Within PBE0-D3(BJ), the gas-phase reaction GeH2(NHMe2) → GeH2 + HNMe2 (remark: not checked against measurements) is found to have a reaction enthalpy for bond cleavage at 298 K of 124.2 kJ/mol and a reaction entropy at 298 K and 1 bar of 154 J/(mol K).

Within ωB97M(2)//PBE0-D3(BJ), the gas-phase reaction Hf(CH2SiMe3)(NMe2)3 → Hf(NMe2)3 + CH2SiMe3 (remark: not checked against measurements) is found to have a reaction enthalpy for bond cleavage at 298 K of 353.6 kJ/mol.

the gas-phase reaction Si(allyl)(OMe)3 → Si(OMe)3 + allyl was studied in ωB97M(2)//PBE0-D3(BJ) (remark: not checked against measurements), where its reaction enthalpy for bond cleavage at 298 K equals 343.3 kJ/mol.

Within PBE0-D3(BJ), the gas-phase reaction SiCl3(OiPr) → SiCl2(OiPr) + Cl is found to have a reaction enthalpy for bond cleavage at 298 K of 457.9 kJ/mol and a reaction entropy at 298 K and 1 bar of 149 J/(mol K).

Within ωB97M-V//PBE0-D3(BJ), the gas-phase reaction GaCl2(NCO) → GaCl2 + NCO (remark: not checked against measurements) is found to have a reaction enthalpy for bond cleavage at 298 K of 395.4 kJ/mol, a reaction Gibbs free energy at 298 K and 1 bar of 348 kJ/mol, a reaction Gibbs free energy at 500 K and 1 bar of 313 kJ/mol and a reaction Gibbs free energy at 700 K and 1 bar of 279 kJ/mol.

the gas-phase reaction CF → C + F was studied in ωB97M-V//PBE0-D3(BJ), where its reaction enthalpy for bond cleavage at 298 K equals 556.7 kJ/mol, its reaction Gibbs free energy at 298 K and 1 bar equals 526 kJ/mol, its reaction Gibbs free energy at 500 K and 1 bar equals 504 kJ/mol and its reaction Gibbs free energy at 700 K and 1 bar equals 482 kJ/mol.

the gas-phase reaction ZrH(OMe)3 → Zr(OMe)3 + H was studied in CCSD(T)//PBE0-D3(BJ) (remark: not checked against measurements), where its reaction enthalpy for bond cleavage at 298 K equals 311.9 kJ/mol.

the gas-phase reaction Co(triaz)3 → Co(triaz)2 + triaz (triaz: 1,3-diisopropyltriazenido) was studied in ωB97M(2)//PBE0-D3(BJ) (remark: not checked against measurements; the functionals disagree widely; far from the other functionals; a ground state's spin is unsure), where its reaction enthalpy for bond cleavage at 298 K equals 295.8 kJ/mol.